Sn2PtS2Se4, 2D sheet, +1.6% in-plane biaxial strain by PBEsol -> ionisation energy 5.84 eV